CoHf₄P in P4/mcc was studied in DFT-PBEsol, where its electronic DOS in a window of about ±0.4 eV centered on the Fermi energy equals 0.891 states/eV per atom.